Simulation summary

Task: estimate the DFT-HSE06 result for a Si dangling bond (backed by three O) with added OH near the interface of SiO2 on the polar faces of 4H-SiC (a-SiO2, 4.6 Å from interface 1 with the Si-terminated (0001) face of 4H-SiC) (remark: one site in one model).
Answer: net spin magnetic moment in charge state 0 0.00 μB

Q: What does DFT-r2SCAN give for an In atom (bonded to 6 O at 2.08 to 2.29 Å) in amorphous mixed oxide of indium, gallium and zinc in the atomic proportions 2:3:1 (defect-free, melt-quenched sample 1) (remark: such values missed their lab check, which had only other elements; a learned potential made the glass)?
A: The quadrupole coupling constant C_Q of ¹¹⁵In is -237 MHz and the asymmetry parameter η of the electric field gradient tensor is 0.76.

Task: estimate the RPBE-D3//r2SCAN+rVV10 result for Si2Cl6 adsorbate on a bare m-HfO2(-111) slab (molecular adsorption, coverage 0.76 nm⁻²) (remark: not checked against measurements; at best metastable, as a reacted form is lower in r2SCAN+rVV10).
Answer: electronic adsorption energy ΔE_ads, exothermic negative -1.67 eV

Task: estimate the ωB97X-D3(BJ) result for the oxo-transfer reaction RuOF4 + CO → RuF4 + CO2 in the gas phase.
Answer: partial atomic charge (Hirshfeld) on Ru in product 1 0.99 e, length of the new carbon–oxygen bond in the second reaction product 1.16 Å, Mayer bond order between the newly bonded C and O atoms in the second product 2.11 and Hirshfeld (stockholder) charge on the second product's C atom 0.35 e

Q: What does transition-state theory on rev-vdW-DF2//r2SCAN+rVV10 (no better than guessing on published processes) give for the initial uptake of MoO2Cl2 after the inhibitor butanal (100 Pa; a full layer wherever it stays) on clean Mo(110) versus hydroxylated monoclinic ZrO2(-111) with bridging OH at 4.5 per nm² (p_precursor = 10 Pa) (remark: this method missed its lab check on sticking probabilities; first steps on ideal surfaces, not a film's selectivity; this approach missed its lab check on selectivity; uptake on Mo(110) is rough; uptake on ZrO2 is rough)?
A: The lg of the substrate-to-substrate uptake rate ratio, Mo(110) divided by ZrO2, T = 250 °C is -13.5 and the lg of the substrate-to-substrate uptake rate ratio, Mo(110) divided by ZrO2, T = 400 °C is -11.6.

Q: What does ωB97M-V//ωB97X-D3(BJ) give for the gas-phase dissociation Rh(C4H6)⁺ → Rh + 1,3-C4H6⁺ (ligand: butadiene) (remark: not checked against measurements; a ground state's spin is unsure; an atom's spin-orbit lowering may be too small)?
A: The energy of dissociation at 0 K is 4.63 eV.

Task: estimate the ωB97X-D3(BJ) result for the reactant complex of the gas-phase abstraction CuCl + H → Cu + HCl (multiplicity = 2).
Answer: relative entropy at 298 K and 1 bar (vs. separated reactants) -92.9 J/(mol K), length of the additional Cu-H bond between the two reactants 1.48 Å, Cu–H Mayer BO (additional inter-reactant bond) 0.92, Hirshfeld charge of the first reactant fragment 0.16 e and spin density summed over the first reactant's atoms 0.83

Task: estimate the HSE06 ΔSCF on r2SCAN geometries result for an O atom (of a hydroxyl; neighbours Zn at 1.96 Å (which has 4 O), Zn at 2.01 Å (5 O); H at 0.968 Å; 0.97 Å from the defect) at an O vacancy holding two H (charge +2; as one H on metal and a hydroxyl; the missing O was bonded to 1 In, 1 Ga and 1 Zn; nearest metals In at 2.0 Å, Ga at 2.0 Å, Zn at 2.5 Å, Zn at 2.9 Å and Ga at 2.9 Å) in a-InGaZnO4 cooled at a rate of 3 × 10¹² K/s (remark: a learned potential made the glass; without the cell's charged background, about 0.2 eV higher per unit of positive charge).
Answer: O 1s core-level shift (CLS) from the mean O binding energy in the pristine film 1.12 eV